Computed values

## amorphous InZnO_x (In/Zn = 2/1), O atom (bonded to 2 In and 3 Zn at 1.95 to 2.64 Å), quenched sample no. 4, free of defects
LAK on r2SCAN geometries results
remark: such values missed their lab check; a learned potential made the glass
C_Q(¹⁷O): 1.74 MHz

## dissociation of adsorbed Si2Cl6 into SiCl2SiCl3* and Cl* on Si-terminated TaSi2(10-12) bearing 6.5 CH3 per nm², 1.53 nm² of surface per periodic cell
RPBE//rev-vdW-DF2 results
remark: the surface itself rearranges; the barrier may be too low, as DFT didn't follow the whole path
apparent activation barrier, referenced to the gas-phase reactant: 1.45 eV

## amorphous GaZnO_x (Ga/Zn = 5/1), O atom (bonded to 3 Ga; 2.56 Å from the defect) at an O vacancy with one H 2.2 Å away (charge -1; as H on metal; the missing O was bonded to 2 Ga and 1 Zn; the metals nearest to the vacant site are Ga at 1.6 Å, Ga at 1.7 Å, Zn at 2.4 Å, Ga at 3.0 Å and Ga at 3.1 Å)
DFT-r2SCAN results
remark: such values missed their lab check; a learned potential made the glass; metals trap two of the electrons
C_Q(¹⁷O): 4.68 MHz
electric field gradient asymmetry parameter: 0.27

## ordered Hf0.5Zr0.5O2 in Pc, No. 7, W dopant on a Hf site complexed with a Ga dopant on a Hf site, polar orthorhombic phase, Hf and Zr in alternate (001) planes, charge -1, spin 1, about C1 symmetry, nucleus: Zr with 7 O at 2.02 to 2.31 Å, 3.41 Å from the atom with the most spin
r2SCAN on HSE06 geometries results
site spin magnetisation (Voronoi-cell integration): 0.007 electrons

## reaction Al(CH3)2(Cp)* → Al(CH3)2* + (Cp)* on Al-terminated Ni2Al3(10-11)
rev-vdW-DF2 results
remark: this method puts whole depositions too far uphill; an adsorbate's ring lies on the surface, and has nearly left its metal
surface reaction energy ΔE, each adsorbate in its own cell: -0.43 eV

## Si(100)-(2×1):H with one H bonded to each Si of every dimer, band of the bend of CH bonded to two C and Hf (mixed with the C-C stretch of CH bonded to two C and Hf; the 4th highest in wavenumber of 6 such; 2 modes per cell) at the reacting site after the step Si-H* + Hf(MeCp)2Me(OMe) → Si-Hf(MeCp)2(OMe)* + CH4, cell covering 1.2 square nanometres
rev-vdW-DF2 results
remark: not checked against measurements; the product may have lower forms
IR intensity per cell with the field normal to the surface: 1.2 km/mol

## gaseous BMe, name: methylboron
binary-encounter-Bethe (BEB) theory on G0W0 levels//ωB97X-D3(BJ) results
remark: this method missed its lab check
maximum total electron ionization cross section σ_max: 5.44 Å²

## amorphous In-Zn oxide (In:Zn = 1:1), Zn atom (bonded to 4 O; 3.91 Å from the defect) at interstitial H (charge -1; as H on metal; nearest metals Zn at 1.6 Å, In at 2.0 Å, In at 2.7 Å, Zn at 2.7 Å and Zn at 2.8 Å)
DFT-r2SCAN results
remark: such values missed their lab check; a learned potential made the glass; usually not the lowest form at this charge; includes a lasting rearrangement of the glass
C_Q(⁶⁷Zn): -21.6 MHz
electric field gradient asymmetry parameter: 0.63

## wurtzite GaN in P63mc, O on N's site next to a vacancy of Ga, net spin 1 μB at charge +1 and 2 μB at charge 0
DFT-r2SCAN results
remark: the spin is unsure; may be a broken-symmetry spin state; such energies were too low in their lab check
vertical emission energy for radiative capture of an electron by the defect in charge state +1: 1.78 eV
Franck-Condon photoionization energy for hole release from charge +1: 0.59 eV

## NH2 on Pt(111) with one fcc-hollow O per four surface Pt atoms in a (2×2) arrangement, molecular adsorbate, areal density 0.94 nm⁻²
RPBE results
shortest bond length between an N atom of the adsorbate and an Pt atom of the surface: 2.08 angstrom

## cubic ordered ZnSe0.25S0.75 in P-43m, No. 215, O dopant on a S site, atomically ordered alloy, each species in equilibrium with its pure elemental phase
rev-vdW-DF2 with HSE06 band edges results
remark: not checked against measurements
energy of defect formation with the Fermi level at the gap centre: -0.79 eV
thermodynamically stable charge state at E_F = E_VBM + E_g/2: 0.00 e

## amorphous InGaO_x (In/Ga = 1/5), O atom (neighbours Ga at 1.84 Å (which has 4 O), Ga at 1.84 Å (4 O), In at 2.26 Å (6 O)), pristine structure from quench run 3, 1 eV line broadening, absolute energy scale set by the measured peak of ZnO
r2SCAN with half a core hole results
remark: such values missed their lab check; a learned potential made the glass
photon energy at which the O K-edge absorption cross section first reaches 0.25 Mb: 532.64 eV
spectral centroid E_c of the oxygen K-edge absorption in the range 528 to 548 eV: 538.78 eV
oxygen K-edge absorption peak energy (1st of 2 peaks): 534.7 eV
E_peak (O K-edge XAS, 2nd of 2 peaks): 539.3 eV